Computed values

- Sc2O (P-3m1): r2SCAN meta-GGA maximum local magnetic moment 0.27 μB, net magnetization 0.00 T, modulus of the electron spin polarization P(EF) 0.00 %, energy change from FM to the most stable non-FM ordering -40 meV per magnetic atom
- Cu4Hg8Ga3NbS16 (I-4): r2SCAN meta-GGA maximum local magnetic moment 0.89 μB, net magnetization 0.00 T, energy change from FM to the most stable non-FM ordering -16 meV per magnetic atom